Simulation summary

At the LDA level, 3R-molybdenum diselenide (+2% uniaxial deformation along [0001]) shows a hole effective mass (harmonic mean over directions) of 1.092 m₀. As measured, MoSe2 (phase not stated) has a hole mass of 0.75 m_e (monolayer, spin-resolved, heavier of two spin-split valence bands).

At the rev-vdW-DF2 level, InScN2 in P-3m1 (on the lattice of GaScN2) shows a hole effective mass (harmonic mean over directions) of 0.903 m₀, a GH of 42.04 GPa, a Hill-averaged Young's modulus of 119.8 GPa, an elastic stiffness constant C11 of 315.0 GPa and an elastic stiffness constant C12 of 309.1 GPa.

At the LDA level, triclinic ordered AgCd0.5Zn1.5GaS4 in #1 (P = 6 GPa) shows a hole effective mass (harmonic mean over directions) of 0.467 m₀.

At the rVV10 level, monoclinic C6H8N2O2 in #14 (-1.2% isotropic strain within the (001) plane) (remark: doubtful) shows a hole effective mass (harmonic mean over directions) of 2.816 m₀.

According to PBEsol, CaNa2I4 in C2/m (remark: doubtful) has a hole effective mass (harmonic mean over directions) of 0.946 m₀.

According to r²SCAN, monoclinic NbLu2LiO6 in #14 (+0.8% isotropic strain within the (010) plane) (remark: doubtful) has a hole effective mass (harmonic mean over directions) of 2.341 m₀.

At the TASK level, monoclinic Ba2Si3O8 (dibarium trisilicate) in #4 (remark: doubtful) shows a hole effective mass (harmonic mean over directions) of 6.447 m₀.

According to r2SCAN+D3(BJ), HfZrPdS6 in P1 (+1% biaxial strain in the (010) plane) has a hole effective mass (harmonic mean over directions) of 0.678 m₀, a ΔE vs. the undeformed cell of 2.045 meV/atom and a half-trace of the in-plane stress tensor (compression negative) of 1.550 GPa.

At the r²SCAN level, MgSnHfO4 in Imma shows a hole effective mass (harmonic mean over directions) of 0.634 m₀.

At the PBEsol level, monoclinic Ga6PAs5 in #5 (+1% uniaxial deformation along [100]) shows a hole effective mass (harmonic mean over directions) of 0.090 m₀, a ΔE vs. the undeformed cell of 0.695 meV/atom and a longitudinal stress in uniaxial tension (+) or compression (−) of 1.005 GPa.

At the LDA level, Bi2Te3 in P-3m1 (-1% biaxial strain in the (0001) plane) shows a hole effective mass (harmonic mean over directions) of 0.413 m₀. In the lab, unstrained Bi2Te3 (R-3m) shows a hole mass of 0.2 m_e (300 K).

At the HSE06 level, Li2KICl2 in I-42m (on the lattice of Li2TlICl2) (remark: doubtful) shows a hole effective mass (harmonic mean over directions) of 2.203 m₀.